First-principles data

Calculations on ScBiO3 (C2/m) with mBJ yield a m_e* of 1.48 m_e.